We ran PBEsol on polar orthorhombic (Pca21) ZrO2 with Sr on 6.25% of the cation sites and Ta on 12.5% of the cation sites (stress-free, one quasi-random Zr26Ta4Sr2O64 cell, uniform polarization reversal through the tetragonal structure) (remark: the same calculation in r2SCAN+rVV10 missed its lab check; probably an upper bound; the tetragonal structure is distorted; real films switch at far lower fields) and found that its forward intrinsic coercive field (maximum-slope estimate from the switching path) is 9.4 MV/cm and its intrinsic coercive field for backward switching, from the steepest slope of the energy path is 9.1 MV/cm. When the reaction WCl6* → WCl5* + Cl* on Si-terminated tetragonal WSi2(112) precovered with 18.5 W per nm² (1.24 nm² cell) is calculated with r²SCAN+rVV10//rev-vdW-DF2 (remark: the same calculation in rev-vdW-DF2 missed its lab check on clean surfaces' barriers; an adsorbed state may be short-lived; it may split as it lands; the layer is metastable; only an estimate, as no saddle converged), the activation energy from the adsorbed reactant is 0.07 eV and the reverse activation energy relative to the separately adsorbed products is 5.03 eV.